First-principles data

| crystal | symmetry | case | method | volume [Å3/atom] |
|---|---|---|---|---|
| Cd4 S1 Se2 Te3 Zn2 | #1 | - | r2SCAN | 29 |
| Ca4 Nb2 O9 | #176 | - | r2SCAN | 14 |
| Hf1 In6 Mg2 Zr3 | #107 | at 4.5 GPa | r2SCAN+SOC | 21 |
| Ir2 Mo5 Ta1 | #115 | - | MACE-MPA-0 (machine-learned potential) | 16 |